Computed values

crystal	symmetry	theory	density of states within about 0.4 eV of the Fermi level [states/eV per atom]
WTa5C6	C222	HSE06	0.301